Computed values

Q: What does derived from displacements and Berry phases for the dielectric response (r2SCAN+U) give for Co(VO)$_{2}$(PO$_{4}$)$_{2}$ (space group P2$_{1}$/c)?
A: The lowest polar vibration is 156 cm⁻¹.

Task: estimate the derived from displacements and Berry phases for the dielectric response (r2SCAN+U) result for Mn$_{3}$TeO$_{6}$ (space group R$\bar{3}$).
Answer: lowest polar vibration 118 cm⁻¹

Task: estimate the derived from displacements and Berry phases for the dielectric response (r2SCAN+U) result for Mn3WO6 (space group R-3).
Answer: lowest polar vibration 75 cm⁻¹

Q: What does derived from displacements and Berry phases for the dielectric response (r2SCAN+U) give for MnReF$_{6}$ (space group R$\bar{3}$)?
A: The lowest polar vibration is 167 cm⁻¹.

Q: What does derived from displacements and Berry phases for the dielectric response (r2SCAN+U) give for Li$_{2}$NiMn(PO$_{4}$)$_{2}$ (space group Pmc2$_{1}$)?
A: The lowest polar vibration is 143 cm⁻¹.

Q: What does derived from displacements and Berry phases for the dielectric response (r2SCAN+U) give for stibivanite-2O (VSb$_{2}$O$_{5}$)?
A: The lowest polar vibration is 45 cm⁻¹.

Task: estimate the derived from displacements and Berry phases for the dielectric response (r2SCAN+U) result for NiTeO4 (space group P2/c).
Answer: lowest polar vibration 183 cm⁻¹

Task: estimate the derived from displacements and Berry phases for the dielectric response (r2SCAN) result for Sr3Fe2O5 (space group Immm).
Answer: lowest polar vibration 105 cm⁻¹